At the r2SCAN meta-GGA level, tetragonal HfZnAl2 in P4/mmm shows a mean formation energy of a set of vacancies of 1.48 eV. According to DD-RSH-CAM with spin-orbit coupling, SrIn2Te2Se2 in Cccm has a calculated lowest direct band-to-band transition energy minus band gap in DD-RSH-CAM of 0.38 eV. According to G0W0 from r2SCAN, diaspore (AlO(OH)) in Pnma has a calculated G0W0 band gap of 9.30 eV. At the r2SCAN meta-GGA level, a (10-12)-oriented hexagonal ordered Hf0.5Zr0.5AgGa surface in P-6m2 shows an Ead (intact NH3, r2SCAN) of -1.39 eV. At the HSE06, as a correction to r2SCAN level, the (100) surface of BaTe3 in P-421m shows an E_vac − EC (HSE06) of 4.20 eV and a HSE06 ionisation potential (IP) for the lowest-energy facet of 5.72 eV. At the an optimally tuned hybrid with spin-orbit coupling level, orthorhombic ordered Ge0.125Si0.875O2 in Immm shows a calculated Eg of 8.18 eV. According to derived from HSE06, and from the study of doping limits (r2SCAN, against HSE06's band edges), pyrite-type MgSe2 has a separation of the n-type and p-type Fermi-level pinning energies of 1.93 eV. According to HSE06 hybrid DFT, tetragonal LiNiVO4 in P4322 has a calculated Eg of 4.20 eV.